Calculated properties

crystal, symmetry, case, functional, remark, energy of substitution [eV]
cristobalite-type GeO2, "P4_12_12, tetragonal", "germanium-site indium (InGe), site fraction 1/8", r2SCAN, -, 3.5
ordered PbSe0.5Te0.5, "Pmm2, orthorhombic", "selenium-site sulfur (SSe), site fraction 1/8", r2SCAN-L, doubtful: it includes the strain energy of another functional's geometry, 0.1
rhombohedral double perovskite Ba2BiTaO6, -, "tantalum-site lutetium (LuTa), site fraction 1/4", PET-OMat-S (machine-learned potential), -, 2.0
normal spinel MgAl2O4, -, "magnesium-site cobalt (CoMg), site fraction 1/8", HSE06, doubtful: it includes the strain energy of another functional's geometry, 2.4